Computed values

Compound & Case & Theory & Remark & Segregation energy ΔE$_{seg}$ from a bulk Rh substitutional site (negative if bound) [eV] \\
\hline
fluorine impurity at the CSL Σ9 (221)[1$\bar{1}$0] symmetric tilt boundary in fcc rhodium & replacing rhodium 1.5 Å from the grain-boundary plane, one solute atom for every 0.87 nm² & r2SCAN & this method missed its lab check & -0.80 \\